With r²SCAN, we obtain for substitutional P on the Si site (next to 2 Ge and 2 Si) in GeSi<sub>2</sub> (P2/m, No. 10) (1 in every 16 substituted) a unit cell dimension a of 6.755 Å, a unit-cell edge length b of 3.895 Å, a lattice parameter c of 9.483 Å, an average distance from the dopant site to its 4 nearest neighbors of 2.375 Å and a volumetric strain based on volume per atom of -0.662 %.
Calculations on a neutral Ti vacancy in TiSi3TaC5 (P3m1) (40-atom cell) with WC yield a N(E) within ~0.4 eV of E<sub>F</sub> of 0.212 states/eV per atom.
Calculations on the neutral O interstitial in yttrium rhodium platinum silicide YRhPtSi<sub>2</sub> (I-4m2, No. 119) (supercell of 25 atoms) with GGA-PBEsol yield a N(E) within ~0.4 eV of E<sub>F</sub> of 0.479 states/eV per atom.
Calculations on the neutral N self-interstitial in Ba<sub>2</sub>ZnNAs (P2<sub>1</sub>/m, No. 11) (supercell of 30 atoms) with r²SCAN yield a total spin moment per cell of 1 μB and a largest single-site spin moment (m<sub>max</sub>) of 0.217 μB.
Calculations on a (11-20)-oriented surface of cesium rubidium oxide CsRbO (R3m, No. 160) (6.2 Å thick film) with r²SCAN yield a surface energy γ of 0.30 J/m^2.
With GGA-PBEsol, we obtain for substitutional Ge on the Bi site in a sheet of SrBiSe<sub>2</sub>F (1 in every 4 substituted) (remark: doubtful) a work function Φ of 5.35 eV.
Calculations on a neutral vacant O site (site 2 of 5) in Cd<sub>5</sub>B<sub>3</sub>O<sub>9</sub>Cl (Cm, No. 8) (36 atoms per supercell, pure elements as reference) with HSE06 yield an E<sub>f</sub> of 4.81 eV.
Calculations on Ba substituting for Cs in CsAgCl3 (I4/mmm) (1 in 6) with rev-vdW-DF2 yield a substitution energy of -3.15 eV.
With r²SCAN, we obtain for In substituting for Y in YSi2 (P6/mmm) (1 in 8) a N(E) within ~0.4 eV of E<sub>F</sub> of 0.492 states/eV per atom.
With PET-OMat-S (machine-learned potential), we obtain for substitutional Au on the Ir site in Y-Ir-Rh compound Y<sub>2</sub>IrRh (Fm-3m, No. 225) (1 in every 8 substituted) a substitution energy of 0.04 eV.
With GGA-PBEsol, we obtain for the yttrium tungsten nitride YWN<sub>2</sub> (Pnma, No. 62) a lowest zone-centre optic mode frequency (negative when imaginary) of 81.82 cm^-1.
With r²SCAN, we obtain for the Fe-Co-Ni compound Fe<sub>4</sub>Co<sub>5</sub>Ni<sub>7</sub> (P2/m, No. 10) a unit cell dimension a of 5.039 Å, a unit-cell edge length b of 4.987 Å and a lattice parameter c of 6.944 Å.